{"compound": "OsYRa2O6", "space_group": "Fm-3m, #225", "system": "selenium dopant on an oxygen site (SeO), substitution level 1/18", "method": "PBEsol", "remark": "not the ground state; doubtful: the moment doesn't fit the electron count, so bands are partly filled on this k-mesh", "density of states within about 0.4 eV of the Fermi level [states/eV per atom]": 0.320, "spin polarisation near the Fermi level [%]": 28.77, "net spin moment of the cell [μB]": 7.764, "largest spin moment on one atom [μB]": 1.394}
{"compound": "Pd6ScLa", "space_group": "P4/mmm, #123", "method": "r2SCAN+SOC", "density of states within about 0.4 eV of the Fermi level [states/eV per atom]": 0.433}
{"compound": "MgLa4Co", "space_group": "F-43m", "method": "HSEsol", "density of states within about 0.4 eV of the Fermi level [states/eV per atom]": 0.812}
{"compound": "Ta2Co3Al3", "space_group": "P-4m2", "system": "Cu substituting for Co (next to 4 Al, 4 Co and 4 Ta), 1 in 12", "method": "PBEsol", "remark": "doubtful", "density of states within about 0.4 eV of the Fermi level [states/eV per atom]": 0.924, "spin polarisation near the Fermi level [%]": -0.04, "net spin moment of the cell [μB]": 2.194, "largest spin moment on one atom [μB]": 0.845}
{"compound": "GaAgSr2", "space_group": "P2_1/m, #11", "method": "SG4", "density of states within about 0.4 eV of the Fermi level [states/eV per atom]": 0.733}
{"compound": "W5Nb2Ta3", "space_group": "P2/m, #10", "system": "neutral niobium antisite on the tungsten site (NbW) (next to 2 Nb, 2 Ta and 4 W), 40 atoms/cell", "method": "r2SCAN", "density of states within about 0.4 eV of the Fermi level [states/eV per atom]": 0.786}
{"compound": "Cu2TiGe", "space_group": "P4/mmm, #123", "system": "neutral titanium vacancy (VTi), 32 atoms/cell", "method": "PBEsol", "density of states within about 0.4 eV of the Fermi level [states/eV per atom]": 0.599}
{"compound": "ZnCa3", "space_group": "Pnma, #62", "method": "PBEsol", "density of states within about 0.4 eV of the Fermi level [states/eV per atom]": 1.087}
{"compound": "Pd2HfZr", "space_group": "Cmmm, #65", "method": "HSE06", "density of states within about 0.4 eV of the Fermi level [states/eV per atom]": 0.694}
{"compound": "AlFeGe", "space_group": "P4_2/mmc, #131", "system": "gallium dopant on an aluminum site (GaAl), 12.5% Ga doping", "method": "r2SCAN", "density of states within about 0.4 eV of the Fermi level [states/eV per atom]": 0.606}
{"compound": "Cu4Al7NiO16", "space_group": "P2/m", "system": "far pair", "method": "optPBE-vdW", "density of states within about 0.4 eV of the Fermi level [states/eV per atom]": 0.483, "spin polarisation near the Fermi level [%]": -61.11, "net spin moment of the cell [μB]": 5.997, "largest spin moment on one atom [μB]": 0.561}
{"compound": "Ga4PdPt3Ba2", "space_group": "C222, #21", "system": "tin dopant on a gallium site (SnGa) (site 3 of 3), substitution level 1/12", "method": "N12", "density of states within about 0.4 eV of the Fermi level [states/eV per atom]": 0.545}